Crystal; Symmetry; Functional; Atomic volume [Å³ per atom]
C4Ti5; I4/m; r2SCAN meta-GGA; 11
In5GaP4Sb2; Pmm2; MACE-MPA-0 (machine-learned potential); 28